Calculated properties

* IrO(hexafluoroacetylacetonato) on the (111) surface of iridium, hfac: hexafluoroacetylacetonate: r2SCAN+rVV10//rev-vdW-DF2 (remark: the same calculation in rev-vdW-DF2 missed its lab check) formation energy (reference states: Ir(s), H2O(g), CH4(g), HF(g), H2(g)) 10.71 eV
* amorphous InGaZnO_x (In/Ga/Zn molar ratio 3/2/1), O atom (bonded to 2 In and 1 Ga at 1.81 to 2.15 Å) (the lower in coupling of 2 such), quenched structure 1, no defects: LAK on r2SCAN geometries (remark: such values missed their lab check; a learned potential made the glass) ¹⁷O quadrupolar coupling constant C_Q 3.88 MHz
* TaTiN2 in I4_1/amd, no. 141, vacancy-assisted Cu migration, alloy with ordered site occupancy, diffusing atom at a N lattice site, forming a pair with a missing N atom: RPBE on r2SCAN geometries (remark: not checked against measurements) binding energy of the solute–vacancy pair (positive values mean binding) 0.44 eV
* cristobalite-like GeSe2 in I-42d, no. 122, As_{Se} center, under the most favourable growth conditions for the dopant, Δμ_As = 0 eV and Δμ_Se = -0.29 eV relative to the elemental phases: r2SCAN+rVV10 with HSE06 band edges (remark: not checked against measurements) defect formation energy at the valence band maximum (q = +1) 0.61 eV, defect formation energy at the valence band maximum (q = 0) 0.98 eV, defect formation energy at the valence band maximum (q = -1) 2.25 eV, formation energy with the Fermi level at midgap 0.98 eV
* the aqueous cleavage of the Si-O bond of SiF3-OSi(OH)3 (a cluster model of SiO2) by F⁻, 3 further explicit waters, etchant at 1 mol/L, associative path: DLPNO-CCSD(T)/CBS//B3LYP-D4 plus ωB97M-V/SMD solvation (remark: this method missed its lab check) maximum Gibbs energy rise from the reactants or any minimum to a later transition state at 25 °C 57.0 kJ mol⁻¹, log10 of the reaction rate per bond in 1/s from the Eyring equation at 25 °C with 1 M etchant 2.8
* melt-quenched amorphous InGaZnO4 (quench rate 3 K/ps), Ga atom (bonded to 4 O at 1.83 to 1.86 Å), quenched structure 1, no defects: r2SCAN with semicore states (remark: such values missed their lab check; a learned potential made the glass) ⁷¹Ga quadrupole coupling constant (C_Q) -19.2 MHz
* a Si vacancy near the interface of SiO2 on the polar faces of 4H-SiC, 0.7 Å into the 4H-SiC from interface 1, the Si face, (0001), of 4H-SiC against SiO2, at a site bonded to 3 C + 1 O: HSE06 (remark: one site in one model; a metastable level; the defect moves or rebonds away from this site; includes a wider rearrangement of the stack; not converged with the cell's size; this method missed its lab check) E_t − E_v (+1/-2), 4H-SiC 2.27 eV
* amorphous In-Ga-Zn oxide (In:Ga:Zn = 2:1:1), O atom (bonded to 3 In and 1 Ga at 1.92 to 2.27 Å), defect-free, quenched sample 5: HSE06 on r2SCAN geometries (remark: such values missed their lab check; a learned potential made the glass) ¹⁷O quadrupolar coupling constant C_Q 3.77 MHz
* acetylacetone (enol) adsorbed on bare rutile TiO2(110), coverage 0.87 per nm², reacted: split into C5H7O2 (on Ti) and H (on O), 1 O-H bond opened: HSE06-D3//r2SCAN+rVV10 (remark: depends on the slab's thickness; other products may be lower) reaction energy for chemisorption from the gas, with reaction at the surface (negative = exothermic) -2.35 eV
* amorphous InGaZnO_x (In/Ga/Zn molar ratio 1/1/4), O atom (bonded to 3 In and 1 Zn at 1.92 to 2.21 Å), quenched structure 2, no defects: r²SCAN (remark: such values missed their lab check; a learned potential made the glass) ¹⁷O quadrupolar coupling constant C_Q 2.46 MHz, electric field gradient asymmetry parameter 0.32
* amorphous SiO2 with 4.1 OH/nm², tetrakis(dimethylamido)zirconium adsorbed on a full inhibitor layer of (dimethylamino)trimethylsilane (bound by SiMe3(NMe2) + H* → SiC3H9* + C2H7N; 2.8 per nm²), 1.45 nm² surface unit cell, gas-phase pressure of 10 Pa: transition-state theory on HSE06-D3(BJ)//r2SCAN+rVV10 (remark: not checked against measurements; one patch of a glass that a learned potential made; the slab has a lower form; with estimated vibrations) lg θ_eq for molecular adsorption at 250 °C, with no reactions considered -8.5
* monoclinic HfO2 in P2_1/c, no. 14, C_{O}–N_{O} pair, charge state +1, at the O site coordinated by 3 Hf at 2.04–2.14 Å: r²SCAN Bader partial charge q on one hafnium atom lying 2.0 Å from the defect center 2.47 e, q_Bader(O) averaged over 2 atoms 2.6 Å from the defect center -1.33 e, Bader partial charge q on one hafnium atom lying 2.6 Å from the defect center 2.56 e, Bader partial charge q on one hafnium atom lying 2.7 Å from the defect center 2.61 e, Bader partial charge q on one oxygen atom lying 2.8 Å from the defect center -1.26 e, q_Bader(O) averaged over 2 atoms 2.9 Å from the defect center -1.35 e